First-principles data

DFT-HSE06 gives a barium-on-silicon substitution in β-Si3N4 a Ba–N nearest-neighbour bond length for charge +1 of 2.48 Å, an off-centre displacement of the Ba atom at charge +1 of 2.27 Å, a Ba–N nearest-neighbour bond length for charge 0 of 2.44 Å and an off-centre displacement of the Ba atom at charge 0 of 2.33 Å.
DD-RSH-CAM gives a barium-on-aluminum substitution in ordered Sc0.125Al0.875N [Cm] (ordered compound, not a random alloy, Wyckoff site 2a, 4 × N at d_avg = 1.91 Å) a Ba–N nearest-neighbour bond length for charge +3 of 2.40 Å, an off-centre displacement of the Ba atom at charge +3 of 0.03 Å, a Ba–N nearest-neighbour bond length for charge +2 of 2.40 Å, an off-centre displacement of the Ba atom at charge +2 of 0.15 Å, a Ba–N nearest-neighbour bond length for charge +1 of 2.38 Å and an off-centre displacement of the Ba atom at charge +1 of 0.18 Å.